Simulation summary

We ran DSH on a neutral In monovacancy (VIn) (site 2 of 2) in rhombohedral In2YKI6 in #146 (simulation box of 30 atoms) and found that its calculated widest gap near the Fermi level is 2.296 eV, its calculated gap between filled and empty levels is 1.538 eV, its net spin moment of the cell is 1 μB and its largest spin moment on one atom is 0.373 μB.
When the (110) face of cubic SnPo in #216 (10.2 Å thick film) is calculated with HSE06, the calculated smallest direct gap is 1.231 eV.